formula & system & method & shortest Al-Cu distance from the solute [Å] & Bader charge of the Al solute [e] & Voronoi volume of the Al solute [Å³] \\
\hline
Al-doped Σ17(410)[001] symmetric tilt grain boundary in fcc Cu & energetically preferred site, 0.79 nm² of boundary area per solute atom & DFT-r2SCAN & 2.60 & 1.33 & 14.7 \\